DFT results

- amorphous Ga-Zn-O with Ga:Zn = 1:1, Ga atom (neighbours O at 1.82, 1.84, 1.85 and 1.86 Å; nearest metal Ga at 2.80 Å; 2.42 Å from the defect) at interstitial H (charge +1; as a hydroxyl; nearest metals Ga at 2.4 Å, Zn at 2.6 Å, Ga at 2.7 Å, Zn at 2.9 Å and Ga at 3.1 Å): LAK ΔSCF on r2SCAN geometries (remark: not checked against measurements; a learned potential made the glass; without the cell's charged background, about 0.2 eV higher per unit of positive charge) gallium 2p core-level binding energy minus its mean value in the film without defects 0.08 eV
- amorphous In3GaZn2O8 with an amorphous Al2O3 overlayer, Ga atom (bonded to 5 O at 1.85 to 2.14 Å; 3.0 Å from the defect's centre; 6.2 Å into the amorphous In3GaZn2O8 from the interface) at an O vacancy (charge +2; 6.8 Å into the amorphous In3GaZn2O8 from the interface) in a stack: r2SCAN ΔSCF on HSE06 geometries (remark: atoms' shifts narrowly missed their lab check; one small model of the interface; includes a wider rearrangement of the stack; an unsure alignment) ΔE_B(Ga 2p) referenced to the average line position inside the a-In3GaZn2O8 layer without the defect 0.18 eV
- zinc-blende GaP (F-43m), Rh on Ga's site, charge +2, atom: Ga with 4 P at 2.35 to 2.42 Å, 3.8 Å from the defect: HSE06 ΔSCF on r2SCAN geometries (remark: such values missed their lab check, which had only other elements; one k-point can split like atoms by about 0.3 eV) ΔBE(Ga 2p) vs. defect-free bulk 0.51 eV
- amorphous Ga-Zn oxide (Ga:Zn = 5:1), Ga atom (with a share of the trapped electrons; neighbours O at 1.92, 1.93 and 1.96 Å; nearest metal Ga at 2.39 Å; 3.39 Å from the defect) at interstitial H (charge -1; as a hydroxyl; nearest metals Ga at 2.5 Å, Ga at 2.5 Å, Ga at 2.5 Å, Zn at 2.6 Å and Ga at 3.2 Å): HSE06 ΔSCF on r2SCAN geometries (remark: not checked against measurements; a learned potential made the glass; metals trap two of the electrons; without the cell's charged background, about 0.2 eV higher per unit of positive charge) gallium 2p core-level binding energy minus its mean value in the film without defects -0.17 eV
- amorphous In-Ga-Zn oxide (In:Ga:Zn = 1:4:1), Ga atom (with a share of the trapped electrons; neighbours O at 1.96, 2.01 and 2.03 Å; nearest metal Ga at 3.11 Å; 1.55 Å from the defect) at an O vacancy (charge 0; the missing O was bonded to 1 In and 3 Ga; nearest metals Ga at 1.5 Å, Ga at 2.0 Å, Ga at 2.4 Å, In at 2.5 Å and Ga at 3.2 Å): HSE06 ΔSCF on r2SCAN geometries (remark: not checked against measurements; a learned potential made the glass) gallium 2p core-level binding energy minus its mean value in the film without defects -0.85 eV
- amorphous In-Ga-Zn-O (In:Ga:Zn = 1:3:6), Ga atom (neighbours O at 1.82, 1.88, 1.89 and 1.89 Å; nearest metal Ga at 3.02 Å; 2.87 Å from the defect) at interstitial H (charge +1; as a hydroxyl; nearest metals Ga at 2.4 Å, Ga at 2.5 Å, Zn at 2.6 Å, Zn at 2.7 Å and Ga at 2.9 Å): LAK ΔSCF on r2SCAN geometries (remark: not checked against measurements; a learned potential made the glass; without the cell's charged background, about 0.2 eV higher per unit of positive charge) gallium 2p core-level binding energy minus its mean value in the film without defects 0.25 eV
- amorphous In-Ga oxide (In:Ga = 3:1), Ga atom (neighbours O at 1.82, 1.83, 1.88 and 1.94 Å; nearest metal In at 3.03 Å), defect-free, quenched sample 8: r2SCAN ΔSCF (remark: not checked against measurements; a learned potential made the glass) gallium 2p core-level binding energy minus its mean value in the film without defects 0.20 eV
- amorphous Ga-Zn oxide (Ga:Zn = 2:1), Ga atom (with a share of the trapped electrons; neighbours O at 1.84, 1.91 and 2.28 Å; nearest metal Zn at 2.36 Å; 3.2 Å from the defect) at interstitial H (charge -1; as a hydroxyl; nearest metals Ga at 2.4 Å, Zn at 2.5 Å, Zn at 2.6 Å, Zn at 2.6 Å and Ga at 2.7 Å): r2SCAN ΔSCF (remark: not checked against measurements; a learned potential made the glass; metals trap two of the electrons; includes a lasting rearrangement of the glass; without the cell's charged background, about 0.2 eV higher per unit of positive charge) gallium 2p core-level binding energy minus its mean value in the film without defects -0.37 eV
- amorphous In-Ga oxide (In:Ga = 1:5), Ga atom (neighbours O at 1.84, 1.87 and 1.87 Å; H at 1.54 Å; nearest metal Ga at 3.13 Å; 1.54 Å from the defect) at an O vacancy holding two H (charge 0; as two H on metals; the missing O was bonded to 1 In and 2 Ga; nearest metals Ga at 2.0 Å, In at 2.0 Å, Ga at 2.4 Å, Ga at 3.0 Å and Ga at 3.2 Å): HSE06 ΔSCF on r2SCAN geometries (remark: not checked against measurements; a learned potential made the glass) gallium 2p core-level binding energy minus its mean value in the film without defects 0.10 eV
- CuAu-type In0.5Ga0.5As, Te-C pair (Te(As)–C(As)), In and Ga in alternate (001) planes (the real alloy is mostly random), charge 0, atom: Ga with 1 C at 2.00 Å, 2 As at 2.51 Å and 1 Te at 2.85 Å, 2.0 Å from the defect: HSE06 ΔSCF on r2SCAN geometries (remark: such values missed their lab check, which had only other elements; one k-point can split like atoms by about 0.3 eV) ΔBE(Ga 2p) vs. defect-free bulk 0.10 eV
- amorphous InGaZnO4 with an amorphous SiO2 overlayer, Ga atom (bonded to 4 O at 1.81 to 1.89 Å; 1.8 Å from the defect's centre; 4.4 Å into the amorphous InGaZnO4 from the interface) at a Ga vacancy with added 3 H (charge 0; 3.0 Å into the amorphous InGaZnO4 from the interface) in a stack: PBEsol ΔSCF on HSE06 geometries (remark: atoms' shifts narrowly missed their lab check; one small model of the interface; includes a wider rearrangement of the stack; an unsure alignment; atoms move off their sites) ΔE_B(Ga 2p) relative to the same atom in the defect-free system 0.37 eV, initial-state part of the defect-induced Ga 2p BE shift (same atom, with vs. without the defect) 0.33 eV, ΔE_B^final(Ga 2p), screening term only, vs. the same atom without the defect 0.04 eV
- amorphous In-Ga-Zn-O (In:Ga:Zn = 10:1:1), Ga atom (neighbours O at 1.87, 1.91 and 1.93 Å; H at 1.55 Å; nearest metal In at 3.04 Å; 1.55 Å from the defect) at an O vacancy holding one H (charge -1; as H on metal; the missing O was bonded to 2 In and 1 Ga; nearest metals In at 1.6 Å, In at 2.1 Å, Ga at 2.4 Å, Zn at 3.6 Å and In at 3.9 Å): r2SCAN ΔSCF (remark: not checked against measurements; a learned potential made the glass; it may ionize in a larger cell; metals trap two of the electrons, and in HSE06 such forms are almost never as stable as charge +1; without the cell's charged background, about 0.2 eV higher per unit of positive charge) gallium 2p core-level binding energy minus its mean value in the film without defects 0.30 eV
- amorphous Ga-Zn oxide (Ga:Zn = 1:5), Ga atom (neighbours O at 1.81, 1.82 and 1.85 Å; H at 1.64 Å; nearest metal Zn at 2.90 Å; 1.64 Å from the defect) at an O vacancy holding two H (charge 0; as two H on metals; the missing O was bonded to 1 Ga and 3 Zn; nearest metals Ga at 1.6 Å, Zn at 2.1 Å, Zn at 2.2 Å, Zn at 3.0 Å and Zn at 3.5 Å): HSE06 ΔSCF on r2SCAN geometries (remark: not checked against measurements; a learned potential made the glass; includes a lasting rearrangement of the glass) gallium 2p core-level binding energy minus its mean value in the film without defects -0.05 eV
- amorphous In-Ga-Zn-O (In:Ga:Zn = 3:2:1), Ga atom (neighbours O at 1.86, 1.87 and 1.88 Å; H at 1.57 Å; nearest metal Zn at 3.15 Å; 1.57 Å from the defect) at an O vacancy with one H 3.5 Å away (charge -1; as H on metal; the missing O was bonded to 1 Ga and 3 Zn; the metals nearest to the vacant site are Zn at 1.5 Å, Ga at 1.7 Å, Zn at 2.0 Å, In at 3.3 Å and Ga at 3.5 Å): HSE06 ΔSCF on r2SCAN geometries (remark: not checked against measurements; a learned potential made the glass; metals trap two of the electrons, and in HSE06 such forms are almost never as stable as charge +1; without the cell's charged background, about 0.2 eV higher per unit of positive charge) gallium 2p core-level binding energy minus its mean value in the film without defects -0.24 eV
- amorphous In-Ga-O with In:Ga = 1:2, Ga atom (neighbours O at 1.80, 1.92 and 1.92 Å; H at 1.55 Å; nearest metal Ga at 2.85 Å; 1.55 Å from the defect) at an O vacancy holding one H (charge -1; as H on metal; the missing O was bonded to 2 In and 1 Ga; nearest metals In at 1.9 Å, In at 1.9 Å, Ga at 1.9 Å, In at 3.3 Å and Ga at 3.5 Å): HSE06 ΔSCF on r2SCAN geometries (remark: not checked against measurements; a learned potential made the glass; metals trap two of the electrons, and in HSE06 such forms are almost never as stable as charge +1; without the cell's charged background, about 0.2 eV higher per unit of positive charge) gallium 2p core-level binding energy minus its mean value in the film without defects -0.05 eV
- Al2O3 layer on the (0001) surface of GaN, Ga atom (bonded to 2 O at 1.84 to 1.97 Å and 2 N at 1.94 to 1.95 Å; 2.1 Å from the defect's centre; 0.3 Å into the GaN from the interface at the Ga face (0001) of GaN) at interstitial H (charge +1; 1.3 Å into the GaN from the interface at the Ga face (0001) of GaN) in a stack: PBEsol ΔSCF on HSE06 geometries (remark: atoms' shifts narrowly missed their lab check; one small model of the interface; the glass has partly ordered) ΔE_B(Ga 2p) relative to the same atom in the defect-free system 0.91 eV, initial-state part of the defect-induced Ga 2p BE shift (same atom, with vs. without the defect) 0.87 eV, ΔE_B^final(Ga 2p), screening term only, vs. the same atom without the defect 0.04 eV
- amorphous In-Ga-Zn-O (In:Ga:Zn = 2:1:1), Ga atom (with a share of the trapped electrons; neighbours O at 1.85, 1.87 and 1.90 Å; nearest metal In at 2.80 Å; 1.52 Å from the defect) at an O vacancy with one H 2.1 Å away (charge -1; as H on metal; the missing O was bonded to 2 In and 1 Ga; the metals nearest to the vacant site are Ga at 1.5 Å, In at 1.7 Å, In at 2.3 Å, Ga at 3.8 Å and In at 3.9 Å): HSE06 ΔSCF on r2SCAN geometries (remark: not checked against measurements; a learned potential made the glass; metals trap two of the electrons, and in HSE06 such forms are almost never as stable as charge +1; without the cell's charged background, about 0.2 eV higher per unit of positive charge) gallium 2p core-level binding energy minus its mean value in the film without defects -0.29 eV
- amorphous InGaZn4O7 with an amorphous HfO2 overlayer, Ga atom (bonded to 3 O at 1.81 to 2.21 Å and 1 N at 1.83 Å; bonded to the added N; 0.2 Å into the amorphous InGaZn4O7 from the interface) at an O vacancy with 2 N in place of 2 O beside it (charge +6; 1.3 Å into the amorphous InGaZn4O7 from the interface) in a stack: PBEsol ΔSCF on HSE06 geometries (remark: atoms' shifts narrowly missed their lab check; one small model of the interface; includes a wider rearrangement of the stack; an unsure alignment; atoms move off their sites; the defect has rebonded away from its first site) ΔE_B(Ga 2p) referenced to the average line position inside the a-InGaZn4O7 layer without the defect 0.60 eV, initial-state contribution to the Ga 2p core-level shift relative to the mean line position inside defect-free amorphous InGaZn4O7 1.09 eV, Ga 2p final-state shift, referenced to the mean peak position in the interior of the pristine amorphous InGaZn4O7 -0.49 eV
- amorphous Ga2O3, Ga atom (neighbours O at 1.84, 1.85, 1.90 and 1.92 Å; nearest metal Ga at 2.95 Å; 1.72 Å from the defect) at an O vacancy (charge +2; the missing O was bonded to 3 Ga; nearest metals Ga at 1.7 Å, Ga at 2.1 Å, Ga at 2.8 Å, Ga at 3.1 Å and Ga at 3.6 Å): r2SCAN ΔSCF (remark: not checked against measurements; a learned potential made the glass; includes a lasting rearrangement of the glass; without the cell's charged background, about 0.2 eV higher per unit of positive charge) gallium 2p core-level binding energy minus its mean value in the film without defects 1.25 eV
- amorphous In-Ga-Zn oxide (In:Ga:Zn = 2:3:1), Ga atom (neighbours O at 1.93, 2.01, 2.05, 2.09 and 2.28 Å; H at 1.54 Å; nearest metal Ga at 3.02 Å; 1.54 Å from the defect) at interstitial H (charge -1; as H on metal; nearest metals Ga at 1.5 Å, Ga at 2.5 Å, Ga at 2.7 Å, In at 2.9 Å and In at 3.2 Å): LAK ΔSCF on r2SCAN geometries (remark: not checked against measurements; a learned potential made the glass; usually not the lowest form at this charge; without the cell's charged background, about 0.2 eV higher per unit of positive charge) gallium 2p core-level binding energy minus its mean value in the film without defects -0.82 eV
- amorphous In-Ga-O with In:Ga = 1:1, Ga atom (with a share of the trapped electrons; neighbours O at 1.89, 1.91 and 1.93 Å; nearest metal Ga at 2.58 Å; 1.56 Å from the defect) at an O vacancy holding one H (charge -1; as H on metal; the missing O was bonded to 1 In and 2 Ga; nearest metals Ga at 1.6 Å, Ga at 1.6 Å, In at 2.3 Å, In at 3.4 Å and Ga at 3.6 Å): r2SCAN ΔSCF (remark: not checked against measurements; a learned potential made the glass; metals trap two of the electrons, and in HSE06 such forms are almost never as stable as charge +1; without the cell's charged background, about 0.2 eV higher per unit of positive charge) gallium 2p core-level binding energy minus its mean value in the film without defects -0.26 eV
- cubic gallium monoarsenide, Mg-Ga pair (Mg(Ga)–Ga(As)), charge +3, atom: Ga with 3 As at 2.40 to 2.49 Å and 1 Mg at 2.77 Å, 2.7 Å from the defect: HSE06 ΔSCF on r2SCAN geometries (remark: such values missed their lab check, which had only other elements; one k-point can split like atoms by about 0.3 eV; less sure, as charge may have moved towards the hole) ΔBE(Ga 2p) vs. defect-free bulk 0.68 eV
- amorphous In-Ga-Zn-O (In:Ga:Zn = 2:1:2), Ga atom (neighbours O at 1.86, 1.88, 1.90, 1.98 and 2.33 Å; nearest metal Zn at 2.85 Å), defect-free, quenched sample 5: LAK ΔSCF on r2SCAN geometries (remark: not checked against measurements; a learned potential made the glass) gallium 2p core-level binding energy minus its mean value in the film without defects -0.13 eV
- Al2O3 layer on the (110) surface of In0.5Ga0.5As, Ga atom (bonded to 1 F at 1.92 Å and 3 As at 2.43 to 2.57 Å; bonded to the added F; 1.4 Å into the In0.5Ga0.5As from the interface) at an As dangling bond (backed by two Ga and one In) with added F (charge -2; 1.7 Å into the In0.5Ga0.5As from the interface) in a stack: r2SCAN ΔSCF on HSE06 geometries (remark: atoms' shifts narrowly missed their lab check; one small model of the interface; the alloy is an ordered stand-in; the passivant doesn't stay bonded at the defect; the defect has rebonded away from its first site) ΔE_B(Ga 2p) with respect to the mean E_B inside the In0.5Ga0.5As without the defect -0.40 eV
- 4H-SiC (P63mc), Ga on Si's site next to interstitial O, 4H polytype, charge +1, on the Si site with 4 C at 1.88 to 1.89 Å and the C site with 4 Si at 1.88 to 1.90 Å, atom: Ga with 3 C at 1.93 to 1.97 Å and 1 O at 2.08 Å, part of the defect: HSE06 ΔSCF on r2SCAN geometries (remark: such values missed their lab check, which had only other elements) Ga 2p core-level shift with respect to Ga_Si in the -1 charge state 1.80 eV
- amorphous In-Ga-Zn-O (In:Ga:Zn = 1:2:1), Ga atom (neighbours O at 1.86, 1.87 and 1.90 Å; H at 1.56 Å; nearest metal Ga at 2.99 Å; 1.56 Å from the defect) at interstitial H (charge -1; as H on metal; nearest metals Ga at 1.6 Å, Zn at 2.2 Å, Zn at 2.6 Å, Ga at 3.1 Å and Ga at 3.2 Å): LAK ΔSCF on r2SCAN geometries (remark: not checked against measurements; a learned potential made the glass; usually not the lowest form at this charge; includes a lasting rearrangement of the glass; without the cell's charged background, about 0.2 eV higher per unit of positive charge) gallium 2p core-level binding energy minus its mean value in the film without defects -0.21 eV